DFT results

Ga₄As₃N (P-43m) by DFT-PBE → computed energy gap 0.0 eV